First-principles data

compound; space group; case; functional; largest spin moment on one atom [μB]
MnSeF; P3m1; +2.25% shear strain between [11-20] and [1-100]; HSEsol; 4.148